Calculated properties

crystal & symmetry & system & functional & remark & γ$_{surf}$ [J m⁻²] \\
\hline
(100) AlFe$_5$Mn$_2$ surface & I4/mmm & 5.8 Å thick film & GGA-PBEsol & doubtful & 2.9 \\
K2IrBr6 & Fm-3m & (111) surface, 5.9 Å film & r²SCAN & - & 0.1 \\
BaSrZr2O6 & I-42m & (100) surface, 11.6 Å film & GGA-PBEsol & - & 1.2 \\
(110) Au$_4$Si surface & C222$_1$ & 14.0 Å thick film & MACE-MPA-0 (machine-learned potential) & doubtful & 0.7 \\
(110) ordered MgSe$_{0.5}$Te$_{0.5}$ surface & P4/mmm & 14.3 Å thick film & r²SCAN & - & 0.2 \\
(100) Pd$_8$Fe$_2$Cr surface & C2/m & 13.2 Å thick film & PET-OMat-S (machine-learned potential) & not the ground state & 1.7 \\
BaZn & Pm-3m & (110) surface, 5.6 Å film & GGA-PBEsol & - & 0.5 \\
(11-20) Zn$_3$BeSe$_4$ surface & R3m & 3.9 Å thick film & GGA-PBEsol & - & 0.3 \\